Task: estimate the HSE06//r²SCAN+rVV10 result for a lone C ad-atom directly on AlN(10-10), with no layer in between (remark: the same calculation in r2SCAN+rVV10 missed its lab check on barriers).
Answer: hopping diffusion barrier E_hop along the lowest-barrier direction 2.303 eV and adatom migration barrier for hopping in the second most favourable direction 2.742 eV

Task: estimate the HSE06 ΔSCF on r²SCAN+rVV10 geometries result for a Cl atom (bonded to 2 Zn of the surface; one of 2 alike) of reacted BCl3 (split into BCl (on O) and 2 × Cl (on Zn)) on hydroxylated w-ZnO(0001) with a bridging OH coverage of 5.6 nm⁻² (θ = 0.92 nm⁻²) (remark: its lab check passed, but had no case like this; the slab has an unscreened polarization field; the slab's own field lowers the top's lines by roughly 0.2 eV against the substrate's; other products may be lower).
Answer: Cl 2p3/2 core-electron binding energy (CEBE) from the adsorbate-free substrate's vacuum level on a scale anchored to one measured line 201.38 eV

Task: estimate the r²SCAN+rVV10 result for the reaction C6H13S* → C6H12 + SH* at a full inhibitor layer of hexanethiol (bound by HexSH → C6H13S* + ½ H2; 6.1 per nm²) on clean tungsten (110) surface (1.48 nm² surface unit cell) (remark: this method missed its lab check on layers' densities and losses; the product isn't quite the equation's; the reference surface relaxed to a lower form).
Answer: reaction energy before product desorption 1.55 eV

Task: estimate the r²SCAN+rVV10 result for an m-HfO2 (-111) slab in vacuum (P21/c, 6 cation layers) (bare, doped with 1 Nb for Hf and 1 N for O per 44 Å² cell, dopants in the outermost cation layer) (remark: this method missed its lab check).
Answer: segregation energy from the film's middle (negative if favorable) -0.494 eV per Nb

Task: estimate the PBE0-D3(BJ)//ωB97X-D3(BJ) result for the gas-phase ion-pair formation e⁻ + WF6(SMe2) → WF5(SMe2)⁺ + F⁻ + e⁻ (remark: not checked against measurements).
Answer: minimum energy thermochemically required for the reaction at 0 K 8.44 eV

Task: estimate the r²SCAN+rVV10 with HSE06 band edges result for interstitial Ta in zinc-blende GaSb (F-43m) (remark: an unsure finite-size correction; a lower state may be missing; such peaks were too low in GaN).
Answer: emission peak energy for radiative hole capture in charge state +1 0.27 eV

Q: What does ωB97M-V with measured sublimation enthalpies give for the reaction Ir(MeCp)(cod)(g) + 9/2 CH3CH(CH3)OH(g) → Ir(s) + 9/2 CH3C(CH3)O(g) + 7 C2H4(g) (cod: 1,5-cyclooctadiene) (remark: this method missed its lab check)?
A: The enthalpy of reaction at 298 K is 4.64 eV.

Task: estimate the rev-vdW-DF2 result for cleavage of chlorine from surface-bound SiCl3, with SiCl2 and Cl both staying adsorbed, on CoSi2(111) terminated by silicon.
Answer: Cl-Si bond length in the transition state (breaking bond) 2.86 Å, modulus of the imaginary harmonic frequency of the transition structure on a rigid slab 78 cm-1, net charge on the adsorbate at the saddle point (Bader partitioning) -0.51 e and change in forward activation energy on including zero-point energy -0.02 eV

Task: estimate the ωB97M-V//ωB97X-D3(BJ) result for gaseous Ga(hfac) (name: (hexafluoroacetylacetonato)gallium).
Answer: energy change on structural relaxation of the cation after vertical ionization -0.81 eV and energy change on structural relaxation of the anion after vertical electron attachment -0.51 eV

Task: estimate the harmonic transition-state theory on optB88-vdW//rev-vdW-DF2 result for the reaction HCOO* → CO2* + H* on Mo(321) (remark: the same calculation in rev-vdW-DF2 missed its lab check on barriers).
Answer: log10 of the rate constant of the forward reaction in s⁻¹ at 200 °C 5.0, log10 of the rate constant of the forward reaction in s⁻¹ at 300 °C 6.4, log10 of the rate constant of the forward reaction in s⁻¹ at 400 °C 7.3 and log10 kb (s⁻¹ per site, unit coverages) at 300 °C 2.5

Task: estimate the binary-encounter-Bethe (BEB) theory on Hartree-Fock orbitals with an ωB97M-V threshold result for gaseous SiH3(NH2) (name: aminosilane) (remark: not checked against measurements).
Answer: k_ion (Maxwellian electrons, kBT = 2 eV) 1.5e-16 m³/s, k_ion (Maxwellian electrons, kBT = 3 eV) 1.3e-15 m³/s, k_ion (Maxwellian electrons, kBT = 5 eV) 9.1e-15 m³/s and k_ion (Maxwellian electrons, kBT = 10 eV) 4.8e-14 m³/s

Task: estimate the HSE06 ΔSCF on r²SCAN+rVV10 geometries result for a C atom (bonded to 3 H and Al; one of 5 alike) of intact adsorbed Al2Me6 on α-cristobalite SiO2(101) with 4.9 Q³ silanols/nm² (θ = 0.61 nm⁻²) (remark: its lab check passed, but had no case like this; partly dissociated, with a bond stretched by over 18%).
Answer: C 1s core-electron binding energy (CEBE) from the adsorbate-free substrate's vacuum level on a scale anchored to one measured line 288.73 eV

Q: What does DFT-PBEsol give for wurtzite GaN with Mg on 8.33% of the cation sites and Ti on 8.33% of the cation sites (stress-free, one quasi-random Ga40Mg4Ti4N48 cell, uniform polarization reversal through the layered hexagonal structure) (remark: not checked against measurements)?
A: The polarization switching barrier is 331.4 meV per formula unit, the end-point energy difference of the switching path (final minus initial) at fixed dopant arrangement is 3.0 meV per formula unit and the c-axis spontaneous polarization, half the polarization change on switching is 130.6 μC/cm2.

Q: What does PBE0-D3(BJ)//ωB97X-D3(BJ) give for cleavage of the Mg(SH)–Cl bond in gas-phase MgCl(SH) (remark: not checked against measurements)?
A: The bond dissociation energy D_0 is 4.63 eV.

Q: What does DFT-HSE06 give for a Li_Si center in beta-N4Si3 (P63/m) (charge state -3) (remark: its small supercell probably lowers the symmetry)?
A: The smallest eigenvalue of the on-site force-constant matrix of Li is 7.3 eV/Å², the on-site force constant of Li along the intermediate principal axis is 8.4 eV/Å² and the on-site IFC of Li (stiffest axis) is 9.7 eV/Å².

Task: estimate the ωB97M-V/SMD//B3LYP-D4 with no outer waters result for the aqueous conversion of [MoO2(C2O4)(H2O)2] (distorted octahedral, singlet, ligand bound by 2 carboxyl O) to [MoO2(C2HO4)(OH)(H2O)2] (octahedral, singlet, ligand bound by 1 carboxyl O, protonated at carboxyl O) (balanced by liquid water; ligand, in any protonation state: oxalate) (remark: not checked against measurements).
Answer: change in standard Gibbs free energy at 25 °C 12.6 kJ/mol

Q: What does LAK on r²SCAN geometries give for an O atom (bonded to 2 Ga and 1 Zn; 3.87 Å from the defect) at an O vacancy (charge +2; the missing O was bonded to 1 In, 1 Ga and 2 Zn; nearest metals Zn at 1.7 Å, Zn at 2.1 Å, Ga at 2.3 Å, In at 2.7 Å and Zn at 3.1 Å) in amorphous phase of In-Ga-Zn-O with 1:1:4 cation stoichiometry (remark: such values missed their lab check; a learned potential made the glass)?
A: The NQCC C_Q for ¹⁷O is 5.27 MHz.

Task: estimate the ωB97X-D3(BJ) result for gaseous Rh(allyl)(CO)2 (name: (allyl)dicarbonylrhodium).
Answer: zero-point energy EZP 2.392 eV

Task: estimate the r²SCAN+rVV10 result for the etch step (*GeCl)(*Si)2SiCl + HCl(g) → (*Si)2SiCl2 + *GeHCl (HCl breaking the Si-Ge dimer bond) on (2×1) Si0.5Ge0.5(100) with one chlorine atom chemisorbed on each atom of the surface dimers (target Si bound before the step to Cl at 2.05 Å, Ge at 2.47 Å and two Si neighbours at 2.34 and 2.36 Å, 2.47 Å bond severed, in-plane cell area 1.22 nm²) (remark: its k-points omit Γ, so the gap may be too wide; one random arrangement of the alloy).
Answer: slab valence band maximum (VBM) including surface states, relative to vacuum, before reaction -6.30 eV and energy of the lowest unoccupied state of the initial slab, referenced to vacuum -4.82 eV

Task: estimate the transition-state theory on r²SCAN+rVV10 result for the reaction Si-N + HF → Si-F + H-N of one molecule with one Si-N bond in amorphous hydrogenated silicon nitride (SiN:H) with 20 atomic percent hydrogen (simulation cell Si44N62H26) (for one representative 1.76 Å Si–N bond, attacked Si coordinated by 4 N, leaving N by 3 Si, at 120° and 122° to the breaking bond) (remark: not checked against measurements; the glass is a bond-switching model; may be several orders of magnitude too high; the highest of 2 saddles; rough, as the saddle's unstable mode wasn't resolved; the attacked bond doesn't fully break; a higher saddle may lie on the way; no tunnelling or back reaction).
Answer: base-10 logarithm of the unimolecular rate constant in s⁻¹ for reaction of the pre-reactive complex at 25 °C -4.5 and reaction rate per bond at 25 °C in equilibrium with a gas reservoir at 1 bar (log10 of the value in s⁻¹) -5.6

Task: estimate the rev-vdW-DF2 result for SiH2SiH2* on Si-terminated TiSi2(021) (C49 phase, cell with a < c < b).
Answer: nearest-neighbor distance from adsorbate Si to surface Si 2.31 Å, d_min(Si–Ti), adsorbate Si to surface Ti 2.86 Å, d_min(H–Ti), adsorbate H to surface Ti 1.99 Å, longest Si-H bond length in the adsorbate 1.57 Å and length of the Si–Si bond in the adsorbed state 2.36 Å

Task: estimate the B3LYP-D4/C-PCM result for the first intermediate in the aqueous cleavage of the Si-N bond of Si(NHSiH3)2F-NHSiH3 (a cluster model of silicon nitride) by two HF (3 further explicit waters, etchant at 1 mol/L, its parts already together, associative path; at this point: adduct).
Answer: d(Si–N) for the bond to the leaving group 1.721 Å

Q: What does r²SCAN with semicore states give for an O atom (bonded to 2 In, 1 Ga and 1 Zn at 1.98 to 2.20 Å) in amorphous phase of In-Ga-Zn-O with 3:1:1 cation stoichiometry (defect-free, melt-quenched sample 1) (remark: such values missed their lab check; a learned potential made the glass)?
A: The NQCC C_Q for ¹⁷O is -1.61 MHz.

Task: estimate the r²SCAN with semicore states result for a Zn atom (bonded to 4 O at 1.87 to 2.07 Å) in low-density a-InGaZnO4 model with ρ = 4.75 g·cm⁻³ (defect-free, melt-quenched sample 6) (remark: such values missed their lab check; a learned potential made the glass; the sign means little, as η is near 1).
Answer: ⁶⁷Zn NQCC (C_Q) 24.3 MHz